Simulation summary

According to r²SCAN, high quartz (silica) (remark: doubtful: it includes the strain energy of another functional's geometry) has an E − E(C2/c) of 0.86 meV per atom.